First-principles data

According to transition-state theory on r2SCAN+rVV10, the reaction Mo(PhEt)2 → C16H19Mo* + H* (by C-H scission; Mo(PhEt)2 = bis(ethylbenzene)molybdenum) at a full inhibitor layer of aniline (bound by aniline → C6H6N* + ½ H2; 2.0 per nm²), less one molecule per cell, on pristine W(110) (1.48 nm² cell, gas at 10 Pa) (remark: not checked against measurements; a structure isn't fully relaxed; with estimated vibrations) has a log10 of the reactive uptake coefficient at 250 °C of 0.0.
According to transition-state theory on r2SCAN+rVV10, the reaction [CH3O]* + Mo(PhEt)2 → [CH3O]Mo(PhEt)* + PhEt (Mo(PhEt)2 = bis(ethylbenzene)molybdenum) at a full inhibitor layer of trimethoxy(propyl)silane (bound by Si(nPr)(OMe)3 → SiC5H13O2* + CH3O*; 1.7 per nm²) on pristine TiN(100) (1.78 nm² cell, gas at 10 Pa) (remark: not checked against measurements; no saddle was found; the products lie above the transition state; with estimated vibrations) has a log10 of the reactive uptake coefficient at 250 °C of -17.2.
According to transition-state theory on r2SCAN+rVV10, the reaction Mo(PhEt)2 → C16H19Mo* + H* (by C-H scission; Mo(PhEt)2 = bis(ethylbenzene)molybdenum) at a full inhibitor layer of (dimethylamino)trimethylsilane (bound by SiMe3(NMe2) → SiC5H14N* + ½ H2; 2.0 per nm²) on pristine Mo(110) (1.54 nm² cell, gas at 10 Pa) (remark: not checked against measurements; a structure isn't fully relaxed; an unconfirmed saddle; with estimated vibrations) has a log10 of the reactive uptake coefficient at 250 °C of -8.6.
According to transition-state theory on HSE06-D3(BJ)//r2SCAN+rVV10, the reaction N-H* + Ru(acac)3 → N-Ru(acac)2* + Hacac (Ru(acac)3 = tris(acetylacetonato)ruthenium) at a full inhibitor layer of acetic acid (bound by AcOH + NH2* → C2H3O2* + NH3; 4.3 per nm²) on amorphous Si3N4 with 4.3 NH2 and 4.3 NH per 100 Å² of surface (1.16 nm² cell, gas at 10 Pa) (remark: not checked against measurements; from a constrained structure, not a true saddle; its edge-sharing tetrahedra may be unusually reactive; one patch of a glass that a learned potential made; the slab has a lower form; with estimated vibrations) has a log10 of the reactive uptake coefficient at 250 °C of -39.8.